When C8H32N4O16P4 (P-1) is calculated with r2SCAN+rVV10, the single-crystal elastic constant C45 is 0.1 GPa, the single-crystal elastic constant C46 is -0.8 GPa and the single-crystal elastic constant C56 is -2.8 GPa. We ran DFT (r2SCAN) on LiBC₄N₄ (P-43m) and found that its single-crystal elastic constant C11 is 33.8 GPa, its single-crystal elastic constant C12 is 28.1 GPa and its single-crystal elastic constant C44 is 8.7 GPa. When Ca2FeAl2Si4BO16 (P-1) is calculated with r2SCAN+U, the single-crystal elastic constant C45 is 4.0 GPa, the single-crystal elastic constant C46 is 9.2 GPa and the single-crystal elastic constant C56 is 6.0 GPa. When Ba₆Rh₂PtAg (R3) is calculated with DFT (r2SCAN), the single-crystal elastic constant C11 is 36.8 GPa, the single-crystal elastic constant C12 is 21.2 GPa, the single-crystal elastic constant C13 is 19.8 GPa, the single-crystal elastic constant C33 is 31.7 GPa, the single-crystal elastic constant C44 is 10.3 GPa and the single-crystal elastic constant C14 is -0.8 GPa.